Calculated properties

crystal, symmetry, functional, result
C24H32CuN8O4S2, "P-1, No. 2", r2SCAN+rVV10, μ_0M 0.018 T
thallium silver nickel fluoride TlAg2NiF8, "P2/m, No. 10", r2SCAN+U, net magnetization 0.00 Bohr magnetons per atom